compound; space group; system; experiment; method; remark; formation enthalpy [eV per atom]
V7Ge; Pm-3; -; -; MS-PBEl; -; -0.20
CuNi; No. 221; -; -; PBEsol; -; 0.09
Al2Au2Ni2TaZr; No. 156; -; -; r²SCAN; -; -0.47
O5PbSr4; No. 79; -; -; r²SCAN; -; -2.66
AuCuSb2Sr4; No. 123; -; -; PBEsol; -; -0.73
GaHf4S8; No. 216; -; -; LAK; doubtful: it includes the strain energy of another functional's geometry; -1.61
AlBiO3; No. 54; -; -; HSE06; -; -2.16
MgHgZn2Te4; Aem2; -; -; HSE06; -; -0.62
In2Al2NAs3; Pmm2; -; -; PBEsol; -; -0.31
BeS; P42/mnm; -; BeS (F-43m): formation enthalpy -234.3 kJ/mol (298 K); PBEsol; -; -1.04
Mg4Sn3GeAs8; P1; -; -; PBEsol; -; -0.25
CdHfN2; No. 141; -; -; LDA; doubtful: it includes the strain energy of another functional's geometry; -0.98
Ba2AuN; R-3m; -; -; PBEsol; -; -0.58
S2SeTeW2; -; isolated sheet; -; HSE06; doubtful: it includes the strain energy of another functional's geometry; -0.60
CoRh5; No. 164; -; -; BEEF-vdW; doubtful: it includes the strain energy of another functional's geometry; 0.06
Al2Cu4Ni; No. 166; -; -; SevenNet-0 (machine-learned potential); -; -0.14
YMnC; P42/mmc; -; -; r²SCAN; not the ground state; -0.36
copper indium diselenide; No. 46; C2 order; CuInSe2 (I-42d): formation enthalpy -200 kJ/mol; PET-OMat-S (machine-learned potential); -; -0.41
NbRh; P4/mmm; -; -; TM; -; -0.42
MnSTe; No. 187; -; -; r²SCAN+rVV10; not the ground state; -0.42
Au2CuNi3Sn2; No. 6; -; -; OFR2; doubtful: it includes the strain energy of another functional's geometry; 0.00
AgCs2F6Rh; No. 225; -; -; r²SCAN; -; -2.29
Ag2BeSnTe4; No. 1; -; -; r²SCAN-L; doubtful: it includes the strain energy of another functional's geometry; -0.18
IrLi2Mg; No. 139; -; -; PET-OMat-S (machine-learned potential); -; -0.13
O6Sc3V; No. 146; -; -; PBEsol; -; -3.27
HfZrTiWS8; P2/m; -; -; r²SCAN+rVV10; -; -1.44
Hg3Se2Sn2Te3; No. 12; -; -; PBEsol; -; -0.21
AgFeGa2Rh4; No. 123; -; -; SCAN+rVV10; doubtful: it includes the strain energy of another functional's geometry; -0.39
N6TaTiW4; No. 187; -; -; HSE06; doubtful: it includes the strain energy of another functional's geometry; -0.58
CaInSn; No. 194; -; -; PBEsol; -; -0.46
CCa4Mn4N3P4; No. 107; -; -; r²SCAN; doubtful: it includes the strain energy of another functional's geometry; -0.82
Cd2SSe; No. 66; -; -; MS0; doubtful: it includes the strain energy of another functional's geometry; -0.48